Computed values

We ran r²SCAN+rVV10//rev-vdW-DF2 on the reaction HfH(cyclo[CCHCHCHCH])CpCl* → Hf(cyclo[CCHCHCHCH])CpCl* + H* on Hf/N-terminated HfN(100) (remark: this method puts whole depositions too far uphill) and found that its energy of reaction with all species adsorbed separately is 0.41 eV. When an F atom (in ClF2; bonded to Cl) of reacted ClF3 (split into ClF2 (on Hf and O) and F (on Hf)) on hydroxylated monoclinic HfO2(001), with 7.6 bridging OH per nm² (coverage 0.95 per nm²) is calculated with HSE06 ΔSCF on r²SCAN+rVV10 geometries (remark: its lab check passed, but had no case like this; other products may be lower; less sure, as electrons probably drifted into a level that the hole pulls down), the E$_B$(F 1s) (adsorbate-free surface E$_{vac}$ = 0, calibrated to one experimental line) is 691.45 eV. When the reaction of adsorbed BH$_3$ with adsorbed F to give adsorbed BH$_2$ and adsorbed HF on Rh(111) pre-covered with 11.9 F atoms per nm² (slab area 1.01 × 10⁻¹⁴ cm² per cell) is calculated with optB88-vdW//rev-vdW-DF2 (remark: the same calculation in rev-vdW-DF2 missed its lab check on clean surfaces' barriers; an adsorbed state may be short-lived; only an estimate, as no saddle converged), the reverse barrier height, E$_b$,rev, from products at infinite separation on the surface is 2.61 eV. When an ordered monolayer of the thiol C12H26S (R-SH → RS* + ½ H2, R = dodecyl) on bare Al(111) is calculated with rev-vdW-DF2 (remark: not checked against measurements; a thicker slab binds a little more weakly; a small difference, which magnifies errors), the differential reaction energy per molecule from 3.63 to 4.15 molecules/nm² (negative = favorable) is -2.1 eV and the differential reaction energy per molecule from 4.15 to 4.84 molecules/nm² (negative = favorable) is -1.6 eV.